[r²SCAN] Co4NiSi10 (cobalt nickel silicide) (C2/m, no. 12), neutral Ni self-interstitial, 45-atom cell: density of states N(E) averaged over approximately EF ± 0.4 eV = 0.214 states/eV per atom
[AM05] Co2Sb (cobalt antimonide) (P4/nmm, no. 129): density of states N(E) averaged over approximately EF ± 0.4 eV = 1.367 states/eV per atom, DOS spin polarization near EF = -41.71 %, largest on-site spin moment = 0.904 Bohr magnetons
[GGA-PBE] Ca3TiCBi2 (P-6m2), Ge substituting for Bi, 1 in 8: density of states N(E) averaged over approximately EF ± 0.4 eV = 0.702 states/eV per atom
[rev-vdW-DF2] SbBN2 (P3m1) (remark: doubtful: the average over energy may be far from the value at the Fermi level itself, and can even change the other way): density of states N(E) averaged over approximately EF ± 0.4 eV = 0.026 states/eV per atom
[revPBE] Ti5NbN6 (titanium niobium nitride) (P-3m1, no. 164), C atom occupying a N lattice site (site 2 of 3), 16.7% C: density of states N(E) averaged over approximately EF ± 0.4 eV = 0.398 states/eV per atom
[GGA-PBE] intermetallic TiTaAl6 (P4/mmm, no. 123), Sc atom occupying a Ti lattice site, under +1% of biaxial strain in the (001) plane, 1 in 4: density of states N(E) averaged over approximately EF ± 0.4 eV = 0.332 states/eV per atom
[LDA] MoP (P-6m2): density of states N(E) averaged over approximately EF ± 0.4 eV = 0.375 states/eV per atom
[GGA-PBEsol] Ru3Cu4Al3 (Pm), Pd substituting for Cu (next to 2 Al, 5 Cu and 5 Ru), 25% Pd: density of states N(E) averaged over approximately EF ± 0.4 eV = 0.635 states/eV per atom